We ran r2SCAN+rVV10 on Li2TcI6 (R-3) and found that its shortest Tc–I bond length is 2.75 Å and its shortest Li–I bond length is 2.92 Å.
We ran r2SCAN meta-GGA on the (101̄0) surface plane of trigonal vanadium hemicarbide (P3̄m1, No. 164) (V-terminated, with C beneath) and found that its E_vac − E_F is 3.24 eV.
When Ta vacancy in AlTaO4 (C2/m) (in the growth that favours it most) is calculated with r2SCAN with HSE06 band edges, the defect formation energy at the valence band maximum (q = -4) is 19.05 eV and the defect formation energy at the valence band maximum (q = -5) is 22.54 eV.
When a neutral vanadium vacancy defect in tetragonal V₃B₂ (P4/mbm, No. 127) (site 2a at 0 0 0, V-rich) is calculated with r2SCAN meta-GGA, the formation energy before relaxation is 4.07 eV and the change in net magnetic moment is 0.0 μB.
When a pair made of substitutional Si on the Ga site and a Ga vacancy defect in ZB gallium monoarsenide is calculated with HSE06 hybrid DFT (remark: another spin is within 0.1 eV), the net spin moment at charge 0 is 2 μB.
We ran r2SCAN with HSE06 band edges on substitutional F on the O site in orthorhombic Ba₄AgAuO₆ (Cmcm, No. 63) (site 8g at 0.16 0.4 0.25) (remark: further charges may be stable) and found that its number of unpaired electrons in the +1 charge state is 0.00 and its number of unpaired electrons in the 0 charge state is 1.
We ran r2SCAN+rVV10 on a small hole polaron in chalcopyrite silver selenogallate (remark: no self-trapped carrier was found) and found that its polaron binding energy is 0.00 eV.
When Cu on the Ag site in tetragonal AgCuGa₂Se₄ (I4̄, No. 82) (in the growth that favours it most) is calculated with r2SCAN with HSE06 band edges, the defect formation energy at the valence band maximum (q = 0) is -0.03 eV.
When the (001) surface of TaNb4Mo5 (P4/mmm) (ending in half a plane of Nb over Mo and Ta) is calculated with r2SCAN meta-GGA, the E_vac − E_F is 3.53 eV.
We ran HSE06 hybrid DFT on substitutional F on the S site in monoclinic Cu₂Ga₂Te₃S (C2, No. 5) and found that its (-/+) CTL above the VBM is 0.71 eV and its (-/+) CTL below the CBM is 0.77 eV.
We ran r2SCAN+rVV10 with HSE06 band edges on a Mg vacancy defect in B3 magnesium telluride and found that its emission linewidth at 300 K for electron capture by the -1 charge state is 0.38 eV.
We ran r2SCAN meta-GGA on a random solid solution of Mg₀.₂₅Zn₀.₇₅TiO₃ (R3̄, No. 148) and found that its mean first-shell distance R for Zn–O pairs is 2.12 Å and its mean first-shell distance R for Mg–O pairs is 2.10 Å.